Calculated properties

α-PdBi₂ (C2/m), (010) face, 6.5 Å film by DFT-r2SCAN → workfunction 4.22 eV
SnGeBi₄Se₈, nanosheet by revTPSS (remark: doubtful) → workfunction 5.58 eV
orthorhombic ordered Ta₀.₂₅Nb₀.₇₅O₂ (Cmmm), (010) face, 3.5 Å film by DFT-PBEsol → specific surface energy 1.38 J m⁻²
tetragonal lead hafnium tin oxide Pb₂HfSnO₆ (P4mm) by DFT-PBEsol → mean atomic volume 13.9 Å³/atom
intermetallic ZrNi, (001) slab, about 8 Å thick by DFT-PBE → cell parameter a 3.302 Å, b-axis lattice constant 9.988 Å, average nearest-neighbour interatomic distance 2.573 Å, height difference Δz between the highest and lowest atoms 5.937 Å
orthorhombic tantalum tungsten molybdenum phosphide TaWMoP₃ (Amm2), (010) face, 9.7 Å film by DFT-PBEsol → specific surface energy 2.73 J m⁻²
orthorhombic tantalum titanium molybdenum sulfide Ta₂TiMoS₈ (Pmm2), neutral antisite molybdenum on the tantalum sublattice (Mo(Ta)) (site 2 of 2), 24-atom cell by r2SCAN+D3(BJ) → density of states within about 0.4 eV of the Fermi energy 0.540 states/eV per atom
rhombohedral lithium tantalum oxide Li₇TaO₆ (R3), nickel dopant on a lithium site (Ni(Li)) (site 3 of 3), 7.14% Ni by RPBE+U → net magnetic moment of the simulation cell (spin only) 1 μB, largest single-site spin moment (m_max) 1.164 μB
orthorhombic Al₃Ga₃P₄As₂ (Pmm2), neutral antisite arsenic on the aluminum sublattice (As(Al)) (site 1 of 3), 24-atom cell, from the pure elements by PBE+D3(BJ) → formation enthalpy 2.59 eV
VCoSi (F-43m), (110) surface, 11.4 Å film by DFT-r2SCAN → average nearest-neighbour interatomic distance 2.277 Å, vertical distance between the film's topmost and bottommost nuclei 9.446 Å, min. internuclear distance 2.230 Å
monoclinic SnMnSbAsO₈ (Cm) by PET-OMat-S (machine-learned potential) → bulk modulus K 60 GPa
cubic nickel silicide NiSi₂ (Fm-3m), (111) face, 9.3 Å film by vdW-DF-cx → workfunction 4.47 eV; vs experiment: NiSi2 (Fm-3m): work function 5.03 eV
rhombohedral Bi₂MnSe₂Te₂ (R3m) by DFT (LDA) → magnetic moment per atom 0.71 μB per atom
bcc K, (111) face, 13.6 Å film by DFT-PBE → theoretical electronic band gap 0.00 eV; vs experiment: bulk K (bcc, Im-3m): band gap 0 eV (a metal, no gap)
rhombohedral yttrium indium aluminum oxide YIn₂AlO₆ (R3), neutral oxygen vacancy (V(O)) (site 2 of 2), 40-atom cell by HSE06@PBE → theoretical max. energy gap near EF 2.628 eV, theoretical energy of the lowest unoccupied state relative to the highest occupied state 2.628 eV
trigonal ZnCdSSe (P3m1), (11-20) face, 6.0 Å film by DFT (LDA) → EA 3.81 eV